gas-phase dissociative ionization e⁻ + AlH2(SMe) → AlH2 + SMe⁺ + 2 e⁻ / B2GP-PLYP-D3(BJ)//ωB97X-D3(BJ) (remark: not checked against measurements) / thermochemical reaction threshold ΔE(0 K): 12.98 eV
oxygen-deficient m-Hf0.5Zr0.5O2, S.G. P21/c, 3.12% of the oxygen sublattice vacant without charge compensation, polar-phase (001) in-plane lattice, ε∥ = +2%, this phase in its lowest-energy epitaxial orientation, single quasirandom Hf16Zr16O62 supercell / HSE06 on r2SCAN+rVV10 geometries (remark: not checked against measurements) / theoretical band gap (counting any defect levels): 1.75 eV
the reaction Al(CH3)3Cl* + MoOCl3* → Al(CH3)2Cl* + MoO(CH3)Cl3* on Mo(321) / harmonic transition-state theory on r2SCAN+rVV10//rev-vdW-DF2 (remark: the same calculation in rev-vdW-DF2 missed its lab check on barriers; only an estimate, as no saddle converged; further bonds break past the saddle) / log10 of the forward rate coefficient in s⁻¹ per surface site at 200 °C, for unit coverages of the reactants: 3.8 / log10 of the forward rate coefficient in s⁻¹ per surface site at 300 °C, for unit coverages of the reactants: 5.5 / log10 of the forward rate coefficient in s⁻¹ per surface site at 400 °C, for unit coverages of the reactants: 6.6 / log10 of the reverse rate constant in s⁻¹ at 300 °C, per site at unit coverages: 3.5
gas-phase TaF5 + Si2H6 ligand-exchange product complex before dissociation into TaHF4 and SiH3SiH2F, singlet state / r2SCAN-D4//ωB97X-D3(BJ) (remark: not checked against measurements) / enthalpy change from the free reactants at 298 K: 31.9 kJ/mol
amorphous SiO2 with 4.1 F per nm², reaction F* + HfCl4 → Cl* + HfFCl3, 1.45 nm² cell / r2SCAN+rVV10 (remark: an unconfirmed saddle; one patch of a glass that a learned potential made; the slab has a lower form) / transition-state Bader charge of the reacting Si atom: 3.31 e / transition-state Bader charge of the reacting F atom: -0.80 e / transition-state Bader charge of the reacting Hf atom: 2.52 e / transition-state Bader charge of the reacting Cl atom: -0.72 e
gas-phase dissociative electron attachment e⁻ + LaCl2(NMe2) → LaCl(NMe2)⁻ + Cl / ωB97M-V//ωB97X-D3(BJ) (remark: not checked against measurements) / thermochemical reaction threshold ΔE(0 K): 4.59 eV
monoclinic HfO2, Ni_{Hf} center, chemical potentials referenced to the elemental phases / HSE06 (remark: a hybrid suits this metal reservoir poorly; not checked against measurements) / defect formation energy at mid-gap: 7.64 eV / most stable charge state with the Fermi level at midgap: -2 e / defect formation energy at the valence band maximum (q = +2): 9.19 eV / defect formation energy at the valence band maximum (q = +1): 9.84 eV / defect formation energy at the valence band maximum (q = -1): 11.90 eV / defect formation energy at the valence band maximum (q = -2): 13.32 eV
beta-Si3N4, Sb_{N} center, at the N site with 3 Si neighbors (average distance 1.74 Å), spin moment 0 μB in the +2 charge state and 1 μB in the +1 charge state, with the +2 charge state in a metastable structure / HISS (remark: it has rearranged away from the named sites; one charge is never the lowest (negative U); such barriers missed their lab check, and real ones can be far lower) / activation barrier for capture of an electron at charge +2, Marcus model: 1.62 eV / classical hole capture barrier at charge +1 from the configuration coordinate diagram: 0.22 eV / Marcus barrier height for hole trapping at the defect with charge +1: 0.21 eV
TS1 (aqueous Si–O cleavage by HF2⁻, Si(OSiH3)(OH)F-OSiH3 cluster model of SiO2), 3 further explicit waters, etchant at 1 mol/L, associative path; at this point: Si-F forms and 2 H transfers / ωB97M-V/SMD//B3LYP-D4 / WBI(Si–O_leaving): 0.73 / IAO atomic charge at the Si centre: 1.96 e / IAO partial charge of the leaving oxygen atom: -1.01 e / WBI of the forming Si–F bond: 0.16
Ga-Zn-O in the amorphous phase (Ga:Zn at. ratio 5:1), O atom (bonded to 2 Ga and 1 Zn; 2.71 Å from the defect) at interstitial H (charge -1; as H on metal; nearest metals Ga at 1.5 Å, Ga at 1.8 Å, Ga at 3.0 Å, Ga at 3.1 Å and Ga at 3.2 Å) / HSE06 on r2SCAN geometries (remark: such values missed their lab check; a learned potential made the glass; usually not the lowest form at this charge) / nuclear quadrupole coupling constant C_Q of ¹⁷O: 5.12 MHz
Hf0.5Zr0.5O2 (polar orthorhombic, Pca2_1) with La on 6.25% of cation sites and O-site vacancies of which 1.56% of O sites are compensating and 1.56% uncompensated, at zero stress, single quasirandom Hf15Zr15La2O62 supercell without domain walls, tensor axes: 1 long axis, 3 along P (P = 0 in fluorite) / r2SCAN (remark: not checked against measurements) / elastic stiffness C44: 86 GPa / elastic stiffness C55: 76 GPa / elastic stiffness C66: 108 GPa
V_O in a-In-Ga-O (In:Ga = 1:1), EF − E_CBM = 0, Δμ = 0 with respect to ½O2 / HSE06 (relaxed in HSE06) (remark: a learned potential made the glass; not checked against measurements) / σ over samples of min E_f + Em (long-range), charge +2: 0.24 eV
one excess In atom in methyl-terminated silicate glass (SiCOH) having 2 methyl groups per 3 Si atoms, charge state q = 0, lowest-energy site per supercell, averaged over supercells / r2SCAN (remark: not checked against measurements; the glass is a bond-switching model) / solution energy with bulk indium as the reference state: 2.17 eV / solution energy relative to a free indium atom: -0.23 eV
gas-phase dissociative electron attachment e⁻ + Zr(MeCp)2Me → Zr(MeCp)2 + CH3⁻ / r2SCAN-D4//ωB97X-D3(BJ) (remark: not checked against measurements) / thermochemical reaction threshold ΔE(0 K): 2.89 eV
amorphous In-Ga-Zn oxide (In:Ga:Zn = 5:1:6), Zn atom (bonded to 5 O; to 4 O without the defect; 2.36 Å from the defect) at interstitial H (charge -1; as a hydroxyl; nearest metals Zn at 2.3 Å, Zn at 2.4 Å, Zn at 2.8 Å, Zn at 2.8 Å and In at 2.8 Å) / r2SCAN (remark: such values missed their lab check; a learned potential made the glass; it may ionize in a larger cell; metals trap two of the electrons, and in HSE06 such forms are almost never as stable as charge +1; includes a lasting rearrangement of the glass) / ⁶⁷Zn quadrupole coupling constant (C_Q): -10.0 MHz / quadrupole asymmetry parameter η: 0.82
non-crystalline In–Ga–Zn oxide with [In]:[Ga]:[Zn] = 1:1:4, Zn atom (with a share of the trapped electrons; neighbours O at 1.94, 2.02 and 2.26 Å; nearest metal Ga at 2.62 Å; 1.51 Å from the defect) at an O vacancy (charge 0; the missing O was bonded to 1 In, 1 Ga and 1 Zn; nearest metals Ga at 1.4 Å, Zn at 1.5 Å, In at 2.8 Å, Ga at 3.3 Å and Zn at 3.5 Å) / HSE06 on r2SCAN geometries (remark: such values missed their lab check; a learned potential made the glass) / ⁶⁷Zn quadrupole coupling constant (C_Q): 25.7 MHz / quadrupole asymmetry parameter η: 0.69